| compound | symmetry | system | theory | result |
|---|---|---|---|---|
| LaMgSb2 | P4/nmm | (112) surface | PET-MAD (on structures that it relaxed, not DFT) | MLIP activation barrier E_a for NH3 dissociation from the gas phase at MLIP-optimized geometries 0.00 eV; dissociation barrier of adsorbed NH3 (MLIP, on MLIP-relaxed structures) 1.02 eV |
| LaNiGa2 | Cmcm | - | r2SCAN | mass density 7.26 g/cm³; cohesive energy per atom 4.21 eV/atom; density of states at the Fermi energy 0.492 per eV per atom |
| Al2 Au1 Tc1 | P4/mmm, no. 123 | - | r2SCAN | E_f -0.48 eV/atom |
| B1 H1 Zr1 | R-3m, no. 166 | - | PBEsol | mass density 6.02 g/cm³; density of states at the Fermi energy 0.12 per eV per atom |